First-principles data

Se vacancy with added 2 H near the interface of amorphous Al2O3 on monolayer WSe2, at a depth of 1.6 Å in single-layer WSe2 from interface 1 by HSE06+D3(BJ) (remark: one site in one model; includes a wider rearrangement of the stack; not checked against measurements) => binding energy (positive if bound) relative to 2 free H atoms (charge 0 before and after) 5.42 eV, binding energy (positive if bound) relative to 2 free H atoms (charge -1 before and after) 5.44 eV, binding energy (positive if bound) relative to 2 free H atoms (charge -2 before and after) 5.81 eV, binding energy (positive if bound) relative to 2 free H atoms (Fermi level at the VBM of monolayer WSe2) 6.85 eV, binding energy (positive if bound) relative to 2 free H atoms (Fermi level at mid-gap of monolayer WSe2) 5.61 eV, binding energy (positive if bound) relative to 2 free H atoms (Fermi level at the CBM of monolayer WSe2) 5.70 eV